DFT results

* AuTe2Br (Cmcm): optB86b-vdW E_form -0.19 eV atom⁻¹